Q: What does r2SCAN meta-GGA give for Zn4Cd2S5Te in P3, #143 (-1.5% biaxial strain in the (0001) plane)?
A: The ε_⊥ (normal to the (0001) plane) is 1.008 %.

Task: estimate the HSE06 hybrid DFT result for LuBiC3N6 in R3 (-1% biaxial strain in the (0001) plane).
Answer: ε_⊥ (normal to the (0001) plane) 0.604 %

Q: What does HSE06+D3 give for Al2In2STe3 in P3m1, #156 (+2% biaxial strain in the (0001) plane)?
A: The ε_⊥ (normal to the (0001) plane) is -1.294 %.

Task: estimate the DFT (PBEsol) result for Tl3AsS3 in R3m, #160 (+0.8% biaxial strain in the (0001) plane).
Answer: ε_⊥ (normal to the (0001) plane) -0.901 %

Q: What does r2SCAN meta-GGA give for In3Ga4P5As2 in R3m, #160 (-1.5% biaxial strain in the (0001) plane)?
A: The ε_⊥ (normal to the (0001) plane) is 0.723 %.

Q: What does r2SCAN meta-GGA give for SnGaTi4 in P-6m2, #187 (-0.5% biaxial strain in the (0001) plane)?
A: The ε_⊥ (normal to the (0001) plane) is 0.221 %.

Task: estimate the r2SCAN+rVV10 result for NiPt3O8 in P-3m1 (+1.5% biaxial strain in the (0001) plane).
Answer: ε_⊥ (normal to the (0001) plane) -1.949 %

Q: What does HSE06 hybrid DFT give for InLaS2 in R-3m, #166 (-3% biaxial strain in the (0001) plane)?
A: The ε_⊥ (normal to the (0001) plane) is 2.421 %.

Q: What does r2SCAN meta-GGA give for Hf2CAs in P6_3/mmc, #194 (-1% biaxial strain in the (0001) plane)?
A: The ε_⊥ (normal to the (0001) plane) is 0.680 %.

Q: What does r2SCAN meta-GGA give for ZnCu2CdSc4 in R-3m, #166 (-1.5% biaxial strain in the (0001) plane)?
A: The ε_⊥ (normal to the (0001) plane) is 0.948 %.

Q: What does DFT (PBEsol) give for IrNi5 in P-62m (-1.5% biaxial strain in the (0001) plane)?
A: The ε_⊥ (normal to the (0001) plane) is 1.137 %.

Task: estimate the HSE06+D3 result for La2GeCl2 in R-3m, #166 (+0.8% biaxial strain in the (0001) plane).
Answer: ε_⊥ (normal to the (0001) plane) -0.588 %

Task: estimate the HSE06 hybrid DFT result for CSi5 in R32, #155 (+0.5% biaxial strain in the (0001) plane).
Answer: ε_⊥ (normal to the (0001) plane) -0.097 %

Task: estimate the r2SCAN meta-GGA result for Cu2NiBa in R3m, #160 (+1% biaxial strain in the (0001) plane).
Answer: ε_⊥ (normal to the (0001) plane) -0.419 %

Q: What does DFT (PBEsol) give for AlFe3N4 in R3m, #160 (-1.2% biaxial strain in the (0001) plane)?
A: The ε_⊥ (normal to the (0001) plane) is 1.538 %.

Task: estimate the HSE06+D3 result for Bi2Te3 in P-3m1, #164 (-2% biaxial strain in the (0001) plane).
Answer: ε_⊥ (normal to the (0001) plane) 1.312 %

Q: What does DFT (PBEsol) give for CoPu2 in P-62m, #189 (+3.6% biaxial strain in the (0001) plane)?
A: The ε_⊥ (normal to the (0001) plane) is -6.576 %.

Task: estimate the r2SCAN meta-GGA result for Zn4Cd2MgTe7 in R3m, #160 (-0.75% biaxial strain in the (0001) plane).
Answer: ε_⊥ (normal to the (0001) plane) 0.481 %

Q: What does HSE06 hybrid DFT give for PbBa2Te3 in P-3m1, #164 (+1% biaxial strain in the (0001) plane)?
A: The ε_⊥ (normal to the (0001) plane) is -1.035 %.

Task: estimate the HSE06 hybrid DFT result for 27H-SiC in P3m1 (+1% biaxial strain in the (0001) plane).
Answer: ε_⊥ (normal to the (0001) plane) -0.198 %

Task: estimate the r2SCAN+D3(BJ) result for ZrW3S7Te in P3m1, #156 (-1.6% biaxial strain in the (0001) plane).
Answer: ε_⊥ (normal to the (0001) plane) 0.562 %

Task: estimate the DFT (PBEsol) result for Ru2MnMg in R-3m, #166 (+3% biaxial strain in the (0001) plane).
Answer: ε_⊥ (normal to the (0001) plane) -1.769 %

Q: What does HSE06 hybrid DFT give for Cd2Zn3S2Te3 in R3m (+1% biaxial strain in the (0001) plane)?
A: The ε_⊥ (normal to the (0001) plane) is -0.646 %.

Q: What does HSE06 hybrid DFT give for CdCaPH in P6_3mc, #186 (+2% biaxial strain in the (0001) plane)?
A: The ε_⊥ (normal to the (0001) plane) is -1.638 %.